DFT results

| compound | space group | method | optical birefringence at λ = 589 nm (provided ħω is below the direct bandgap) | n at 589 nm (for ħω < direct E<sub>g</sub>) |
|---|---|---|---|---|
| ordered Mg<sub>0.5</sub>Hg<sub>0.5</sub>O | R-3m | r2SCAN with independent particles and HSE06's gap, at 589 nm | 0.388 | 2.26 |
| Mg<sub>2</sub>ZnTe<sub>3</sub> | Cc | r2SCAN with independent particles and HSE06's gap, at 589 nm | 0.012 | 2.59 |
| Ca<sub>3</sub>Al<sub>2</sub>O<sub>6</sub> | R-3m | r2SCAN+rVV10 with independent particles and HSE06's gap, at 589 nm | 0.021 | 1.74 |
| CaGe<sub>2</sub>O<sub>5</sub> | Pbam | r2SCAN with independent particles and HSE06's gap, at 589 nm | 0.068 | 1.87 |
| zavaritskite (BiOF) | - | r2SCAN with independent particles and HSE06's gap, at 589 nm | 0.102 | 2.18 |
| stibioclaudetite (SbAsO<sub>3</sub>) | P2<sub>1</sub>/c | r2SCAN with independent particles and HSE06's gap, at 589 nm | 0.088 | 2.14 |
| MgTa2O6 | P42/mnm | r2SCAN with independent particles and HSE06's gap, at 589 nm | 0.091 | 2.15 |
| ordered Hf<sub>0.25</sub>Ti<sub>0.75</sub>O<sub>2</sub> | P2/c | r2SCAN with independent particles and HSE06's gap, at 589 nm | 0.151 | 2.37 |
| KLaW<sub>2</sub>O<sub>8</sub> | C2/m | r2SCAN with independent particles and HSE06's gap, at 589 nm | 0.031 | 2.05 |
| ZnBeTe<sub>2</sub> | I-42d | r2SCAN with independent particles and HSE06's gap, at 589 nm | 0.042 | 2.88 |
| Gd<sub>2</sub>W<sub>2</sub>O<sub>9</sub> | P2<sub>1</sub>/c | r2SCAN+U with independent particles and r2SCAN+U's gap, at 589 nm | 0.145 | 2.37 |
| CuC<sub>2</sub>N<sub>3</sub> | Cmcm | r2SCAN with independent particles and HSE06's gap, at 589 nm | 0.996 | 2.11 |